First-principles data

At the revTPSS level, SiGe4C (Cm) (remark: doubtful: it includes the strain energy of another functional's geometry) shows an energy of mixing from Si5C and Ge5C in the Imm2 structure of 44.12 meV/atom.